Calculated properties

[GGA-PBEsol] monoclinic Pb2CN2Cl2 in C2/m: B_0 = 42 GPa
[SevenNet-l3i5 (machine-learned potential)] CsRbO in R3m: B_0 = 5 GPa